Calculated properties

rev-vdW-DF2 run on the reaction cyclo[C(CHC)CHCHCHCH]* → CHCHCHCHCCHC* on Ru(10-11) (remark: this method missed its lab check) finished: forward activation barrier from the adsorbed reactant = 0.82 eV
HSE06 on r2SCAN geometries run on underdense amorphous InGaZnO4 of density 4.75 g/cm³, Ga atom (bonded to 4 O; 3.19 Å from the defect) at interstitial H (charge -1; as H on metal; nearest metals In at 1.9 Å, In at 1.9 Å, Ga at 3.2 Å, Ga at 3.2 Å and Zn at 3.3 Å) (remark: such values missed their lab check; a learned potential made the glass; usually not the lowest form at this charge; includes a lasting rearrangement of the glass) finished: ⁷¹Ga C_Q = 16.9 MHz
transition-state theory with Eckart tunneling on ωB97M-V//ωB97X-D3(BJ) run on gas-phase reaction CH3CH2OH + Si(OCH3)(OSiH3)3 → Si(OH)(OSiH3)3 + CH3CH2OCH3, second reactant: a molecular model of a methoxy group; surface modeled: silica (remark: not checked against measurements) finished: common logarithm of the high-pressure limiting rate coefficient in cm³ molecule⁻¹ s⁻¹ at 100 °C = -53.5, common logarithm of the high-pressure limiting rate coefficient in cm³ molecule⁻¹ s⁻¹ at 200 °C = -45.5, common logarithm of the high-pressure limiting rate coefficient in cm³ molecule⁻¹ s⁻¹ at 300 °C = -40.2, common logarithm of the high-pressure limiting rate coefficient in cm³ molecule⁻¹ s⁻¹ at 400 °C = -36.5
PBE0-D3(BJ) run on gas-phase reaction AlH2(CH3CH(CH3)O) → AlH3 + CH3C(CH3)O finished: imaginary frequency of the transition state (magnitude) = 265 cm-1, C–H distance in the transition state, breaking bond = 2.132 Å, Al–O distance in the transition state, breaking bond = 1.935 Å, length of the forming Al-H bond in the transition state = 1.648 Å
r2SCAN+rVV10 run on a free-standing (-101) film of 8 cation layers cut from monoclinic (P21/c) Hf0.5Zr0.5O2, Hf and Zr in alternate planes, with 3 H2O taken up on each face per 35 Å² cell (remark: not checked against measurements) finished: interlayer spacing between cation layers 1 and 2 (numbered from the surface, averaged over both faces) = 2.046 Å, interlayer spacing between cation layers 2 and 3 (numbered from the surface, averaged over both faces) = 1.990 Å, interlayer spacing between cation layers 3 and 4 (numbered from the surface, averaged over both faces) = 1.982 Å, interlayer spacing between cation layers 4 and 5 (numbered from the surface, averaged over both faces) = 1.987 Å
HSE06 + Boltzmann transport with a constant mean free path run on Pd5InSe (P4/mmm), r2SCAN structure (remark: the same calculation in r2SCAN missed its lab check) finished: apparent carrier concentration from the magnitude of the mean Hall coefficient at 295 K = 1.07 ×10²² cm⁻³, Hall-effect mobility at 295 K per nm of carrier mean free path = 2.63 cm²/(V s)
PBEsol run on LaAlO3 with the perovskite structure, (001) film at +3% biaxial strain, space group Imma, pseudocubic axes a ≤ b, single domain at 0 K and fixed strain (remark: not checked against measurements) finished: large-signal εr (E ⊥ film plane, ±1 MV/cm) = 24.3, out-of-plane ΔP at 1 MV/cm = 2.07 μC/cm², out-of-plane Wst at 1 MV/cm = 1.03 J/cm³
r2SCAN-D4//ωB97X-D3(BJ) run on the gas-phase reaction Hf(CH3O)3Cp + Si(OH)2(OSiH3)2 → Hf(OSi(OH)(OSiH3)2)(CH3O)2Cp + CH3OH, second reactant: a molecular model of a geminal silanol; surface modeled: silica (remark: not checked against measurements) finished: reaction enthalpy ΔHr (298 K) = -32.5 kJ/mol
ωB97M-V//ωB97X-D3(BJ) run on InClI + I channel of gas-phase InClI2 dissociation (remark: not checked against measurements) finished: BDE(0 K) = 2.52 eV
optB88-vdW//rev-vdW-DF2 run on H-elimination step cyclo[CH2CH2CH2CH2CHCH]* → cyclo[CH2CH2CH2CHCHCH]* + H* on an Mo(321) slab (remark: the same calculation in rev-vdW-DF2 missed its lab check) finished: forward activation barrier from the adsorbed reactant = 0.28 eV, transition-state energy relative to the gas-phase reactant = -1.54 eV
PBEsol run on adsorbed Rh cluster of 3 atoms on alpha-cristobalite SiO2 (101) having 4.9 Si-H sites per nm², putative ground state, reactive adsorption included (remark: the same calculation in r2SCAN+rVV10 missed its lab check; it reacts with the surface, and a lower structure may well be missing) finished: cluster binding energy per atom vs. separated adatoms on the surface (positive = bound) = 1.26 eV, energy per atom relative to the bulk metal = 2.10 eV, cohesive energy per atom of the adsorbed cluster, including its bonding to the surface, vs. free atoms (positive = bound) = 4.57 eV
r2SCAN with half a core hole run on amorphous In2O3, O atom (neighbours In at 2.16 Å (which has 5 O), In at 2.16 Å (5 O), In at 2.23 Å (5 O), In at 2.28 Å (5 O); 2.29 Å from the defect) at an O vacancy (charge +2; the missing O was bonded to 4 In; nearest metals In at 2.2 Å, In at 2.4 Å, In at 2.4 Å, In at 2.7 Å and In at 4.0 Å) (remark: such values missed their lab check; a learned potential made the glass) finished: O K-edge absorption onset shift relative to the same atom without the defect = 0.12 eV, centre-of-gravity shift of the O K-edge absorption spectrum with respect to the same atom in the defect-free cell = -0.39 eV
HISS run on regular Si-Si bond with added NH near the interface of nitrided SiO2 on Si(001), distance from interface 1 into the Si: 1.2 Å (remark: one site in one model; a metastable level in HSE06; a lower structure may be missing; the same calculation in HSE06 missed its lab check) finished: thermodynamic transition level ε(-1/-2) relative to the Si valence band maximum = 1.31 eV
PBE0-D3(BJ)//ωB97X-D3(BJ) run on gas-phase dissociative electron attachment e⁻ + GeMeBr3 → GeBr3 + CH3⁻ (remark: not checked against measurements) finished: reaction threshold energy from thermochemistry at 0 K = 3.14 eV
r²SCAN run on 4H-SiC (P63mc) with a substitutional B concentration of 1.3×10²¹/cm³ (2.78% of C lattice sites), periodic array of neutral dopants, site beside 4 Si (quasi-cubic), at the undoped r2SCAN lattice, site symmetry 3m (remark: not checked against measurements; another form is close in energy, and other methods may prefer it) finished: average linear lattice strain if the cell were allowed to relax = 0.215 %, c-axis lattice strain upon cell relaxation = 0.344 %, relative linear expansion perpendicular to c expected on cell optimization = 0.150 %, lattice strain Δa/a0 normalised by the number of dopant atoms per unit volume = 1.60 Å³, computed band gap change due to dopant-induced lattice strain alone = -0.009 eV
transition-state theory on optB88-vdW//r2SCAN+rVV10 run on pristine TiN(100), reaction Ru(tmm)(CO)3 → Ru(tmm)(CO)2* + CO* (Ru(tmm)(CO)3 = tricarbonyl(trimethylenemethane)ruthenium) at a full inhibitor layer of benzenethiol (bound by PhSH → C6H5S* + ½ H2; 2.8 per nm²), supercell area 1.78 nm², p_gas = 10 Pa (remark: not checked against measurements; a higher saddle may lie on the way; from a constrained structure, not a true saddle; its electronic state is in doubt; other bonds change too; the product can fall back, so it assumes a further step that takes 1 s; with estimated vibrations) finished: log₁₀ of the net reaction rate per surface site (s⁻¹) at 150 °C, side reactions ignored = -13.4, log₁₀ of the net reaction rate per surface site (s⁻¹) at 250 °C, side reactions ignored = -13.4, log₁₀ of the net reaction rate per surface site (s⁻¹) at 350 °C, side reactions ignored = -13.4
r²SCAN run on interstitial oxygen in amorphous indium gallium zinc oxide (In:Ga:Zn = 1:1:4), charge -2, as an oxide ion, with O bonded to Zn at 2.02 Å, Zn at 2.10 Å, In at 2.16 Å, Zn at 2.25 Å (remark: a learned potential made the glass) finished: largest harmonic vibrational wavenumber with only the defect atoms free to move = 531 cm-1, QTAIM charge of that O atom = -1.31 e
HSE06 run on monoclinic Ga2O3, Mg–vacancy complex (Mg_Ga–Va_O), charge 0, spin 1/2, on the O site with 3 Ga at a mean 1.91 Å and the Ga site with 6 O at a mean 2.00 Å, about C1 symmetry, nucleus: O with 3 Ga at 1.84 to 1.95 Å, 1.84 Å from the atom with the most spin (remark: this charge is never the stable one) finished: p-projected spin magnetization within the atom's PAW sphere = 0.048 electrons
r2SCAN+rVV10 run on polar orthorhombic (Pca21) Hf0.5Zr0.5O2 with N on 3.12% of the anion sites and compensating vacancies on 1.56% of the O sites, film orientation (001), 0% biaxial strain, Hf16Zr16O61N2 simulation cell, one quasi-random structure (remark: not checked against measurements) finished: lattice constant a = 5.247 Å, lattice constant b = 5.042 Å, lattice parameter c = 5.082 Å
PBEsol (partly with r2SCAN force constants) + T-matrix and Boltzmann transport run on 4H-SiC (P63mc), Zr on C's site, 4H polytype, quasi-cubic (k) C site, charge +2, Zr relaxed off the site, no free-carrier scattering, 1e20 defects/cm³ (remark: the same calculation in r2SCAN missed its lab check on dopants that give free carriers; the defect's scattering is probably a little low; from a small supercell, whose images affect the defect strongly) finished: 300 K lattice thermal conductivity k⊥c = 110 W/(m K), phonon thermal conductivity parallel to the c-axis at T = 300 K = 108 W/(m K)
PBEsol run on Rh (Fm-3m), step along [010] on the (100) surface, unreconstructed, one layer high, from the vicinal (301) surface with terraces 5.7 Å wide, for the Rh atom with 8 neighbours within 3.20 Å finished: displacement Δz from the ideal bulk site along the outward normal of the vicinal surface = -0.10 Å, average bond length change relative to bulk = -1.5 %, occupied d-band center relative to the Fermi level = -2.47 eV
DD-PBE0 on HSE06 geometries run on beta-Si3N4, Au substituting for Si, charge 0, spin 1/2, about C1 symmetry, nucleus: Si with 4 N at 1.69 to 1.74 Å, 1.69 Å from the atom with the most spin, the higher in isotropic coupling's size of 2 such (remark: the ground state is unsure; the isotropic part lacks core polarization) finished: isotropic ²⁹Si hyperfine parameter A_iso = 12.8 MHz, axial spin-dipolar term b of the ²⁹Si A-tensor (A∥ = a_iso + 2b) = -1.57 MHz
rev-vdW-DF2 with HSE06 band edges run on rutile GeO2 (P42/mnm), Ti on Ge's site, with the pure elements as reservoirs (remark: not checked against measurements) finished: energy of defect formation with the Fermi level at the gap centre = -3.95 eV, most stable charge state with the Fermi level at midgap = 0.00 e
ωB97M(2)//PBE0-D3(BJ) run on gas-phase reaction TaCl5(OH2) → TaCl5 + H2O (remark: not checked against measurements) finished: bond dissociation enthalpy, ΔH_298 = 72.4 kJ/mol
ωB97M-V//ωB97X-D3(BJ) run on gas-phase dissociative ionization e⁻ + GeMe(OMe)3 → Ge(OMe)3 + CH3⁺ + 2 e⁻ (remark: not checked against measurements) finished: reaction threshold energy from thermochemistry at 0 K = 13.19 eV
HSE06 run on monoclinic HfO2 (P2_1/c), Na substituting for Hf, net magnetization 1 μB (q = 0), 0 μB (q = -1), metastable geometry for q = -1 (remark: such energies were too low in their lab check) finished: classical (Franck-Condon) emission energy for radiative electron capture at charge 0 = 2.41 eV, vertical photoionization energy for electron emission from charge state -1 = 5.59 eV
r²SCAN run on interstitial O near the interface of SiO2 on Si3N4, 1.9 Å into the amorphous SiO2 from interface 1, bonded to 2 Si at charge +2, bonded to 2 Si at charge -2 (remark: one site in one model; a metastable level in HSE06; includes a wider rearrangement of the stack; the same calculation in HSE06 missed its lab check) finished: E(-1/-2) − EV, with EV of amorphous Si3N4 = 0.55 eV
ωB97M-V/SMD//B3LYP-D4 run on Si–Ge bond oxidation by peracetic acid in water (Si(GeH3)2(OH)–GeH3 cluster model of SiGe), etchant conc. 1 M, 3 added explicit waters, alternate to the lowest path located, single-step oxidation mechanism (remark: this method missed its lab check; ωB97M-V's barriers for Ge and SiGe are far above those from measured etch rates) finished: Δ‡G at 25 °C (greatest increase from the reactants or any preceding local minimum) = 99.6 kJ/mol
DD-PBE0 run on interstitial oxygen in amorphous indium gallium zinc oxide (In:Ga:Zn = 10:1:1), peroxide site, bond lengths at q = 0: O–In 2.09 and 2.24 Å on one end, O–Zn 2.06 Å and O–In 2.14 Å on the other (remark: a learned potential made the glass; not checked against measurements, and a related check on crystals missed; a single hole may be bound too weakly; one site in one model; a lower form of another sort isn't counted) finished: effective correlation energy U = -1.02 eV
ωB97M-V/SMD//B3LYP-D4 run on second intermediate that forms as H3PO4 cleaves the Si–N bond of an aqueous Si(NH2)F2-NH2 cluster representing silicon nitride, 3 further explicit waters, etchant at 1 mol/L, associative path; at this point: adduct finished: Si-N WBO (bond to leaving group) = 0.79, net atomic charge of the silicon centre from intrinsic atomic orbitals = 1.92 e, leaving N atom charge (IAO) = -1.02 e, Wiberg bond index (WBI) for the new Si-O bond = 0.61
r2SCAN+rVV10 run on perovskite cell of 8 BaTiO3 units with 3 of its titanium atoms replaced by zirconium, one SQS supercell, lattice and ions fully relaxed (remark: not checked against measurements) finished: energy measured from the phase-separated perovskites 0.625 BaTiO3 + 0.375 BaZrO3 = 28.9 meV per formula unit
harmonic transition-state theory on RPBE//rev-vdW-DF2 run on elementary step MoOCl4* → MoCl4* + O* on the Si termination of tetragonal MoSi2(112) at 19.4 nm⁻² Mo precoverage, lateral cell area: 1.24 nm² (remark: the surface itself rearranges; the layer rearranges into a lower form than its reference; an adsorbed state may be short-lived; it may split as it lands; the barrier may be far too high, as the path may not begin at the reactant's lowest pose; only an estimate, as no saddle converged; may be too fast, as any rise to the separated fragments isn't counted) finished: log10(kf/s⁻¹) at 200 °C = 10.0, log10(kf/s⁻¹) at 300 °C = 10.5, log10(kf/s⁻¹) at 400 °C = 10.9